DFT results

With SevenNet-0 (machine-learned potential), we obtain for MoWO6 (space group P4mm) (remark: doubtful: the cell and its end members may not have kept one structure) an energy of mixing from WO3 and MoO3 in the P4/nmm structure of 0.834 meV/atom.